First-principles data

Calculations on a (100)-oriented slab of Sc3PdO (thickness ≈ 9 Å, indices referred to the ordered cell, In substituted for the outermost Sc) with DFT-HSE06 yield a calculated bandgap energy of 0.0 eV.
With optB88-vdW, we obtain for the C_N defect (site 4 of 4) in rhombohedral Zr3Ti4N7 in R-3m, No. 166 (C doping level: 14.3%) an electronic DOS in a window of about ±0.4 eV centered on the Fermi energy of 0.378 states/eV per atom.
With HSE12, we obtain for the (110) facet of orthorhombic BaZnO2 in Pna21, No. 33 (9.6 Å slab) an E_vac − E_CBM of 0.9 eV.
With BEEF-vdW, we obtain for cubic Fe7InC2 in Fm-3m, No. 225 a magnetization M of 1.5 μ_B/atom.
Calculations on the (110) facet of tetragonal Sc5MnCu4 in P4/mmm, No. 123 (4.5 Å slab) with DFT-HSE06 yield a calculated bandgap energy of 0.0 eV.
Calculations on orthorhombic SnHfS3 in Pnma, No. 62 with CAM-B3LYP yield a calculated bandgap energy of 4.7 eV.
With SCAN, we obtain for Mg2La3Cd in Amm2 a calculated bandgap energy of 0.0 eV.
Calculations on B2 CoAl with PBEsol+DMFT yield a largest lasting magnetic moment of any d shell in the paramagnetic regime of 0.135 μB and a highest instantaneous on-site magnetic moment of the d electrons of 1.313 μB.